DFT results

Q: What does HSE06+D3(BJ) give for C20H18N4 (P-1, triclinic) (remark: doubtful: the cell isn't fully relaxed)?
A: The computed minimum direct energy gap is 2.976 eV.

Q: What does HSE06+D3(BJ) give for C8H2I4O4 (C2/m)?
A: The computed minimum direct energy gap is 3.379 eV.

Task: estimate the r2SCAN meta-GGA result for r-BS.
Answer: computed minimum direct energy gap 3.394 eV

Q: What does DD-RSH-CAM give for Bi3O4Br (P4/mmm)?
A: The computed minimum direct energy gap is 3.006 eV.

Q: What does GW (G0W0@HSE06) give for CsPbCO3F (P-6m2, hexagonal)?
A: The computed minimum direct energy gap is 5.862 eV.

Task: estimate the SCAN result for Zn3SiS2F6 (P-3m1, trigonal).
Answer: computed minimum direct energy gap 3.906 eV

Q: What does r2SCAN+rVV10 give for LiYTi2O6 (R3, rhombohedral) (constrained to the LiScTi2O6 lattice)?
A: The computed minimum direct energy gap is 3.717 eV.

Q: What does DD-PBE0 give for CO2 (Pbcn)?
A: The computed minimum direct energy gap is 12.05 eV.

Q: What does M06-SX give for CdBe4S3Te2 (Imm2, orthorhombic)?
A: The computed minimum direct energy gap is 2.203 eV.

Q: What does evGW0@PBEsol give for PdTeO3 (P21/m, monoclinic) (ε_biax = +1% in the (001) plane)?
A: The computed minimum direct energy gap is 2.080 eV and the median optical excitation energy is 6.566 eV.

Task: estimate the HSE06 hybrid DFT result for Hf2SiGeO8 (Cmmm, orthorhombic).
Answer: computed minimum direct energy gap 3.355 eV and directionally averaged hole effective mass (harmonic mean) 1.629 m₀

Task: estimate the HSE06+D3 result for Sn2PtS3Se3 (P3m1, trigonal) (ε_biax = +1.6% in the (0001) plane).
Answer: computed minimum direct energy gap 1.933 eV, strain energy E_s 5.893 meV atom⁻¹ and average in-plane normal stress (+ tensile, − compressive) 2.530 GPa

Task: estimate the r2SCAN meta-GGA result for K2SBr3Cl3 (Fmm2, orthorhombic).
Answer: computed minimum direct energy gap 2.149 eV

Task: estimate the HSEsol result for monoclinic As2Te3 (uniaxial [001] strain of +3%).
Answer: computed minimum direct energy gap 0.856 eV
In experiments on unstrained As2Te3 (C2/m), the band gap is 1.0 eV (298 K).

Q: What does HSE06 hybrid DFT give for PbZn3Se4 (R3m, rhombohedral)?
A: The computed minimum direct energy gap is 1.890 eV.

Task: estimate the HSE06 hybrid DFT result for Zn2Al2SiGeO8F2 (C2, monoclinic).
Answer: computed minimum direct energy gap 5.186 eV